DFT results

compound, case, theory, remark, result
hydrogen at an interfacial interstitial position in the MoSi2(001)/Si(110) contact, 0.8×10¹⁴ per cm², r²SCAN, the contact is strongly strained; an idealized interface; this method failed its lab check, segregation energy from bulk Si -1.66 eV; energy of segregation to the interface from within MoSi2 -1.00 eV
Co (0001) (P6_3/mmc)/GaN (0001)A (P6_3mc) interface, -, r2SCAN+rVV10, -, closest atomic contact across the interface 1.79 angstrom; interfacial dipole energy -0.55 eV